At the DFT (LDA) level, orthorhombic Cd6S5Se (space group C222) (remark: doubtful: it includes the strain energy of another functional's geometry) shows an E_form of -0.6 eV atom⁻¹.
At the DFT (r2SCAN) level, trigonal Au3In2Mg (space group P-3m1) shows an E_form of -0.3 eV atom⁻¹.
At the DFT (PBEsol) level, tetragonal Cl4Cs2I2Te (space group I4/m) shows an E_form of -1.3 eV atom⁻¹.
At the mBEEF level, rhombohedral In3N7Sc3Y (space group R3m) (remark: doubtful: it includes the strain energy of another functional's geometry) shows an E_form of -1.1 eV atom⁻¹.
According to PET-OMat-S (machine-learned potential), rhombohedral ordered Sc0.4Ga0.4Al0.2N (space group R3m) has an E_form of -1.1 eV atom⁻¹.
At the DFT (r2SCAN) level, rhombohedral Hg7S5Se2 (space group R3m) shows an E_form of -0.2 eV atom⁻¹.
According to hybrid DFT (HSE06), hexagonal AuCZr2 (space group P6_3/mmc) has an E_form of -0.7 eV atom⁻¹.
At the BEEF-vdW level, orthorhombic As2BaMnOTi (space group Pmmm) (remark: doubtful: it includes the strain energy of another functional's geometry) shows an E_form of -1.3 eV atom⁻¹.
At the r²SCAN+rVV10 level, Au3VSSe3 (space group R3m) shows an E_form of -0.2 eV atom⁻¹.
At the rVV10 level, trigonal S6TiVZr (space group P3m1) shows an E_form of -1.3 eV atom⁻¹.
At the hybrid DFT (HSE06) level, tetragonal Au2Nb (space group I4/mmm) (remark: doubtful: it includes the strain energy of another functional's geometry) shows an E_form of 0.0 eV atom⁻¹.
At the vdW-DF3-opt2 level, orthorhombic ordered InAs0.8Sb0.2 (space group Imm2) shows an E_form of -0.2 eV atom⁻¹.
According to N12, half-Heusler HfCoBi (space group F-43m) has an E_form of -0.4 eV atom⁻¹.
At the r²SCAN+SOC level, monoclinic Bi2Te5 (space group C2/m) (remark: doubtful: it includes the strain energy of another functional's geometry) shows an E_form of 0.0 eV atom⁻¹.
At the WC level, orthorhombic ordered Rb0.75K0.25I (space group Cmmm) shows an E_form of -1.6 eV atom⁻¹.
According to SevenNet-l3i5 (machine-learned potential), triclinic ordered AuSn0.25Ge0.75As (space group P1) has an E_form of 0.0 eV atom⁻¹.
According to PET-OMat-S (machine-learned potential), orthorhombic Cu5Pd (space group Cmmm) has an E_form of -0.1 eV atom⁻¹.
According to DFT (r2SCAN), orthorhombic Au2CaGa4Y (space group Amm2) has an E_form of -0.7 eV atom⁻¹.
At the hybrid DFT (HSE06) level, orthorhombic ordered CSi0.5Ge1.5 (space group Imm2) shows an E_form of 0.9 eV atom⁻¹.
At the DFT (r2SCAN) level, orthorhombic Al4NiPdY2 (space group Amm2) shows an E_form of -0.8 eV atom⁻¹.
According to hybrid DFT (HSE06), monoclinic Ba2C4CaO12Zn (space group Pm) (remark: doubtful: it includes the strain energy of another functional's geometry) has an E_form of -2.1 eV atom⁻¹.
At the DFT (r2SCAN) level, orthorhombic BiCaMgSbSr (space group Cmc2_1) shows an E_form of -1.0 eV atom⁻¹.
When Na2PtBr6 (phase not stated) is measured, the formation enthalpy is -221.8 kcal/mol (298 K). According to HSE06+D3(BJ), rhombohedral sodium hexabromoplatinate (Na2PtBr6) (space group R-3) has an E_form of -1.2 eV atom⁻¹.
At the WC level, tetragonal ordered Ba0.25Sr0.75HfO3 (space group P4/mmm) (remark: doubtful: it includes the strain energy of another functional's geometry) shows an E_form of -3.4 eV atom⁻¹.